Computed values

Within r²SCAN ΔSCF on r²SCAN+rVV10 geometries, a surface Ir atom (bonded to H and 9 Ir, and to Si of the adsorbate; 0.2 Å above the adsorbate-free surface's top heavy atom) beside reacted SiH2(NHtBu)2 (split into C8H20N2Si (on Ir) and 2 × H (on Ir)) on bare Ir(111) (coverage 0.63 per nm²) (remark: its lab check passed, but had no case like this; other products may be lower) is found to have a BE(Ir 4f7/2) relative to the Fermi edge with single-line experimental calibration of 60.60 eV, an Ir 4f7/2 binding energy shift relative to the substrate peak of -0.21 eV, an Ir 4f7/2 initial-state shift vs. the substrate line of -0.47 eV and a relaxation contribution to the Ir 4f7/2 chemical shift with respect to the substrate peak of 0.26 eV.